Simulation summary

1. trigonal YSc<sub>2</sub>N<sub>3</sub> in P-3m1: HSE06 phonon thermal conductivity along a at 300 K from the BTE with HSE06 force constants 16.77 W/m-K, HSE06-BTE κ<sub>l</sub> ∥ b at 300 K 16.77 W/m-K, c-axis κ<sub>l</sub> at T = 300 K obtained by solving the BTE at the HSE06 level 15.06 W/m-K, Λ at κ<sub>cum</sub>/κ<sub>L</sub> = 0.5 (HSE06 phonon BTE, 300 K) 36.8 nm, directionally averaged lattice thermal conductivity κ<sub>L</sub> of the isotopically pure crystal at 300 K from the HSE06 phonon BTE 16.20 W/m-K, four-phonon scattering fraction for heat-carrying phonons at 300 K (BTE, HSE06) 5.8 %
2. CuNiV4O12 in C2: HSE06 (remark: without scattering by spins) phonon thermal conductivity along a at 300 K from the BTE with HSE06 force constants 2.10 W/m-K, HSE06-BTE κ<sub>l</sub> ∥ b at 300 K 2.17 W/m-K, c-axis κ<sub>l</sub> at T = 300 K obtained by solving the BTE at the HSE06 level 2.91 W/m-K, directionally averaged lattice thermal conductivity κ<sub>L</sub> of the isotopically pure crystal at 300 K from the HSE06 phonon BTE 2.32 W/m-K, BTE-calculated κ<sub>latt</sub> in the direction of easiest heat flow at 300 K (DFT-HSE06) 2.94 W/m-K
3. triclinic AgZn<sub>3</sub>GaS<sub>5</sub> in P1: HSE06 phonon thermal conductivity along a at 300 K from the BTE with HSE06 force constants 5.99 W/m-K, HSE06-BTE κ<sub>l</sub> ∥ b at 300 K 4.60 W/m-K, c-axis κ<sub>l</sub> at T = 300 K obtained by solving the BTE at the HSE06 level 4.86 W/m-K, Λ at κ<sub>cum</sub>/κ<sub>L</sub> = 0.5 (HSE06 phonon BTE, 300 K) 225.3 nm, directionally averaged lattice thermal conductivity κ<sub>L</sub> of the isotopically pure crystal at 300 K from the HSE06 phonon BTE 5.20 W/m-K, four-phonon scattering fraction for heat-carrying phonons at 300 K (BTE, HSE06) 16.4 %
4. rhombohedral CuGeAsS in R3m: HSE06 phonon thermal conductivity along a at 300 K from the BTE with HSE06 force constants 12.99 W/m-K, HSE06-BTE κ<sub>l</sub> ∥ b at 300 K 12.99 W/m-K, c-axis κ<sub>l</sub> at T = 300 K obtained by solving the BTE at the HSE06 level 9.37 W/m-K, Λ at κ<sub>cum</sub>/κ<sub>L</sub> = 0.5 (HSE06 phonon BTE, 300 K) 154.9 nm, directionally averaged lattice thermal conductivity κ<sub>L</sub> of the isotopically pure crystal at 300 K from the HSE06 phonon BTE 11.97 W/m-K, four-phonon scattering fraction for heat-carrying phonons at 300 K (BTE, HSE06) 15.1 %
5. GSO (Gd<sub>2</sub>SiO<sub>5</sub>): HSE06 (remark: without scattering by spins) phonon thermal conductivity along a at 300 K from the BTE with HSE06 force constants 2.07 W/m-K, HSE06-BTE κ<sub>l</sub> ∥ b at 300 K 1.87 W/m-K, c-axis κ<sub>l</sub> at T = 300 K obtained by solving the BTE at the HSE06 level 2.21 W/m-K, directionally averaged lattice thermal conductivity κ<sub>L</sub> of the isotopically pure crystal at 300 K from the HSE06 phonon BTE 2.07 W/m-K, BTE-calculated κ<sub>latt</sub> in the direction of easiest heat flow at 300 K (DFT-HSE06) 2.25 W/m-K [experiment: thermal conductivity = 4.5 W/(m K) (monoclinic, single crystal, 303 K, undoped), thermal conductivity = 3 W/(m K) (monoclinic P, single crystal)]